{"formula": "CsNiCu5AlGe2", "sg": "P3m1", "xc": "DFT-r2SCAN", "D_calc [g/cm³]": 6.46, "decomposition energy (negative if stable) [meV/atom]": 98, "cohesive energy [eV/atom]": 3.72, "DOS at the Fermi level [per eV per atom]": 0.30}
{"formula": "copper indium selenide", "sg": "Cmmm", "xc": "r2SCAN+rVV10", "D_calc [g/cm³]": 5.48, "decomposition energy (negative if stable) [meV/atom]": 62, "cohesive energy [eV/atom]": 3.52, "DOS at the Fermi level [per eV per atom]": 0.00, "measured": "CuInSe2 (I-42d): cohesive energy = 3.239 eV per atom (mass spectrometry); CuInSe2 (chalcopyrite, I-42d): density = 5.77 g/cm³"}
{"formula": "ScIrO3", "sg": "R-3", "xc": "DFT-r2SCAN", "D_calc [g/cm³]": 8.39, "decomposition energy (negative if stable) [meV/atom]": 214, "cohesive energy [eV/atom]": 6.08}
{"formula": "ZrFeSi", "sg": "Pnma", "xc": "DFT-r2SCAN", "D_calc [g/cm³]": 6.30, "decomposition energy (negative if stable) [meV/atom]": -37, "cohesive energy [eV/atom]": 5.71, "DOS at the Fermi level [per eV per atom]": 0.25}
{"formula": "SnIr2TeS2", "sg": "P21", "xc": "r2SCAN+rVV10", "D_calc [g/cm³]": 10.36, "decomposition energy (negative if stable) [meV/atom]": 29, "cohesive energy [eV/atom]": 4.97}
{"formula": "Ca2MnZr3O9", "sg": "P-3", "xc": "DFT-r2SCAN", "D_calc [g/cm³]": 4.65, "decomposition energy (negative if stable) [meV/atom]": 37, "cohesive energy [eV/atom]": 6.70}
{"formula": "In13CmSe21", "sg": "P1", "xc": "r2SCAN+rVV10", "D_calc [g/cm³]": 6.04, "decomposition energy (negative if stable) [meV/atom]": 26, "cohesive energy [eV/atom]": 3.47}
{"formula": "SrY3Si4", "sg": "P21/m", "xc": "DFT-r2SCAN", "D_calc [g/cm³]": 4.21, "decomposition energy (negative if stable) [meV/atom]": 33, "cohesive energy [eV/atom]": 4.88, "DOS at the Fermi level [per eV per atom]": 0.49}
{"formula": "SrBi2Se4", "sg": "R-3m", "xc": "r2SCAN+rVV10", "D_calc [g/cm³]": 6.59, "decomposition energy (negative if stable) [meV/atom]": 37, "cohesive energy [eV/atom]": 3.50}
{"formula": "LiLa7Ta7IO32", "sg": "P1", "xc": "r2SCANh", "D_calc [g/cm³]": 7.38, "decomposition energy (negative if stable) [meV/atom]": 15}
{"formula": "Nb2In2C", "sg": "P-3m1", "xc": "r2SCAN+rVV10", "D_calc [g/cm³]": 8.19, "decomposition energy (negative if stable) [meV/atom]": 111, "cohesive energy [eV/atom]": 5.63, "DOS at the Fermi level [per eV per atom]": 0.71}
{"formula": "CsBaMnCrN4", "sg": "Pbcm", "xc": "DFT-r2SCAN", "D_calc [g/cm³]": 5.12, "decomposition energy (negative if stable) [meV/atom]": 2, "cohesive energy [eV/atom]": 4.28, "DOS at the Fermi level [per eV per atom]": 0.15}
{"formula": "Ba3SnO", "sg": "Imma", "xc": "r2SCAN+rVV10", "D_calc [g/cm³]": 5.65, "decomposition energy (negative if stable) [meV/atom]": -70, "cohesive energy [eV/atom]": 4.27, "DOS at the Fermi level [per eV per atom]": 0.02}
{"formula": "Mg2Os3Si", "sg": "P63/mmc", "xc": "DFT-r2SCAN", "D_calc [g/cm³]": 11.58, "decomposition energy (negative if stable) [meV/atom]": 172, "cohesive energy [eV/atom]": 5.42, "DOS at the Fermi level [per eV per atom]": 0.54}
{"formula": "Ho3N2", "sg": "P-3m1", "xc": "r2SCAN+D4", "D_calc [g/cm³]": 9.83, "decomposition energy (negative if stable) [meV/atom]": 36, "DOS at the Fermi level [per eV per atom]": 0.27}
{"formula": "InTa4Te8", "sg": "R3m", "xc": "DFT-r2SCAN", "D_calc [g/cm³]": 8.47, "decomposition energy (negative if stable) [meV/atom]": 11, "cohesive energy [eV/atom]": 4.43}
{"formula": "PbCdZn4BeIn8Se20", "sg": "P1", "xc": "r2SCAN+rVV10", "D_calc [g/cm³]": 5.52, "decomposition energy (negative if stable) [meV/atom]": 42, "cohesive energy [eV/atom]": 3.26}
{"formula": "MgHg2Se2S", "sg": "Cmc21", "xc": "r2SCAN+rVV10", "D_calc [g/cm³]": 6.38, "decomposition energy (negative if stable) [meV/atom]": 85, "cohesive energy [eV/atom]": 2.61}
{"formula": "beryllium carbonate", "sg": "P4122", "xc": "r2SCAN+rVV10", "D_calc [g/cm³]": 2.29, "decomposition energy (negative if stable) [meV/atom]": -51, "cohesive energy [eV/atom]": 6.09}
{"formula": "SiC", "sg": "P-3m1", "xc": "DFT-r2SCAN", "D_calc [g/cm³]": 3.19, "cohesive energy [eV/atom]": 6.37, "measured": "SiC (hexagonal, P63mc): density = 3.21 g/cm³ (293 K); SiC (zinc blende, F-43m): cohesive energy = 1185 kJ/mol, or 6.141 eV per atom"}
{"formula": "Ti17Ir18Si", "sg": "P4/mmm", "xc": "DFT-r2SCAN", "D_calc [g/cm³]": 13.48, "decomposition energy (negative if stable) [meV/atom]": 8, "cohesive energy [eV/atom]": 6.86, "DOS at the Fermi level [per eV per atom]": 0.58}
{"formula": "SrSmInSeS3", "sg": "Pnma", "xc": "r2SCAN+rVV10", "D_calc [g/cm³]": 5.23, "decomposition energy (negative if stable) [meV/atom]": 40}
{"formula": "NaNi2Al2Ge2SbO12", "sg": "P-1", "xc": "r2SCAN+U", "D_calc [g/cm³]": 4.49, "decomposition energy (negative if stable) [meV/atom]": 33}
{"formula": "hafnon (hafnium(IV) silicate)", "xc": "DFT-r2SCAN", "D_calc [g/cm³]": 6.97, "decomposition energy (negative if stable) [meV/atom]": -41, "cohesive energy [eV/atom]": 7.19, "measured": "density = 6.97 g/cm³ (hafnon, calculated from X-ray cell, synthetic)"}